{"formula": "gaseous Ge(MeCp)2⁻", "case": "doublet, rearranged, anion of: bis(methylcyclopentadienyl)germanium", "xc": "ωB97X-D3(BJ)", "shortest Ge-C distance [Å]": 2.140}